With r²SCAN, we obtain for Na₅Mg₇Ag₂Sb₇ (Pm) a density of 4.16 g/cm³, an energy above competing phases of 31 meV/atom and a cohesive energy of 2.47 eV/atom.
With GGA-PBE, we obtain for YNi₂ (I4/mmm) a density of 6.78 g/cm³, an energy above competing phases of 59 meV/atom, a cohesive energy of 4.94 eV/atom and a states at Fermi level of 0.49 per eV per atom.
Calculations on RbSrBeF₅ (P3m1) with r²SCAN yield a density of 3.97 g/cm³, an energy above competing phases of 88 meV/atom and a cohesive energy of 4.97 eV/atom.
With r²SCAN, we obtain for CaLuSe2 (R-3m) a density of 6.53 g/cm³, a cohesive energy of 4.91 eV/atom and a states at Fermi level of 0.341 per eV per atom.
With r²SCAN, we obtain for TlLaO₂ (R3m) a density of 7.94 g/cm³ and a cohesive energy of 5.36 eV/atom.
Calculations on TaO₂ (P2₁/c) with r2SCAN+rVV10 yield a density of 10.18 g/cm³, an energy above competing phases of 39 meV/atom and a cohesive energy of 7.58 eV/atom. When TaO2 (tetragonal, P42/mnm) is measured, the density is 10 g/cm³ (298 K).
Calculations on TlTaBr₆Cl₂ (P-1) with r2SCAN+rVV10 yield a density of 5.23 g/cm³, an energy above competing phases of 30 meV/atom and a cohesive energy of 3.20 eV/atom.
With GGA-PBE, we obtain for ZrTc₂Sn (Fm-3m) a density of 9.66 g/cm³, an energy above competing phases of 109 meV/atom, a cohesive energy of 5.98 eV/atom and a states at Fermi level of 1.43 per eV per atom.
Calculations on Na₄Ga₃Ge₃O₁₂Cl (P-43n) with r²SCAN yield a density of 3.27 g/cm³, an energy above competing phases of -11 meV/atom and a cohesive energy of 4.61 eV/atom.
Calculations on Ta₂MoS₆ (P3m1) with rev-vdW-DF2 yield a density of 6.38 g/cm³, an energy above competing phases of 22 meV/atom and a states at Fermi level of 0.38 per eV per atom.
Calculations on CsScF₄ (P4/mmm) with r²SCAN yield a density of 3.78 g/cm³, an energy above competing phases of 8 meV/atom and a cohesive energy of 5.26 eV/atom.
Calculations on KCu₂Ge (R-3m) with r²SCAN yield a density of 4.40 g/cm³, an energy above competing phases of 82 meV/atom, a cohesive energy of 3.19 eV/atom and a states at Fermi level of 0.47 per eV per atom.
Calculations on LiMgF₃ (P-1) with r²SCAN yield a density of 2.95 g/cm³ and a cohesive energy of 4.72 eV/atom.
With r2SCAN+rVV10, we obtain for BaSrPd (P2₁3) a density of 4.83 g/cm³, an energy above competing phases of 41 meV/atom, a cohesive energy of 3.26 eV/atom and a states at Fermi level of 0.32 per eV per atom.
With vdW-DF-cx, we obtain for Zr₂AsTe₂ (R-3m) a density of 6.78 g/cm³, an energy above competing phases of -26 meV/atom and a states at Fermi level of 0.40 per eV per atom.
With r²SCAN, we obtain for Si₃P₂ (C2/m) a density of 2.29 g/cm³, an energy above competing phases of 46 meV/atom and a cohesive energy of 4.25 eV/atom.
Calculations on ScSeCl (P3m1) with rev-vdW-DF2 yield a density of 3.58 g/cm³ and an energy above competing phases of 61 meV/atom.
Calculations on Y₂WRuB₄ (P2₁/m) with r²SCAN yield a density of 8.20 g/cm³, an energy above competing phases of 57 meV/atom, a cohesive energy of 6.44 eV/atom and a states at Fermi level of 0.25 per eV per atom.
With r²SCAN, we obtain for LiBa₄N₂F₃ (C2/m) a density of 4.88 g/cm³, an energy above competing phases of 45 meV/atom and a cohesive energy of 4.36 eV/atom.
Calculations on BiInSe2 (R-3m) with r2SCAN+rVV10 yield a density of 7.13 g/cm³, an energy above competing phases of 89 meV/atom, a cohesive energy of 3.08 eV/atom and a states at Fermi level of 0.03 per eV per atom.
With r2SCAN+rVV10, we obtain for Li₄OBr₂ (P-6) a density of 2.75 g/cm³, an energy above competing phases of 117 meV/atom and a cohesive energy of 3.49 eV/atom.
With r²SCAN, we obtain for Al₃BC₃ (P6₃cm) a density of 2.66 g/cm³ and an energy above competing phases of -31 meV/atom. Experiment gives Al3BC3 (phase not stated) a density of 2.58 g/cm³ (ceramic).
Calculations on Hf3TiC3N (Pm-3m) with r²SCAN yield a density of 11.21 g/cm³, a cohesive energy of 7.72 eV/atom and a states at Fermi level of 0.18 per eV per atom.
With r²SCAN, we obtain for CaICl (P3m1) a density of 3.17 g/cm³, an energy above competing phases of 31 meV/atom and a cohesive energy of 3.82 eV/atom.